DFT results

Task: estimate the r2SCAN result for Ba3Nb2O7(001) surface (I4/mmm, No. 139).
Answer: surface formation energy 0.51 J/m^2

Q: What does r2SCANh give for Rb2PbS2 (P21/c)?
A: The calculated electronic band gap is 2.43 eV.

Q: What does r2SCAN give for Fe2CoB2 (P4/mbm, No. 127)?
A: The net magnetic moment μ is 1.25 Bohr magnetons per atom.

Q: What does r2SCAN give for the (101) surface of ThNi5P2 (Immm) (no spin)?
A: The workfunction is 4.62 eV.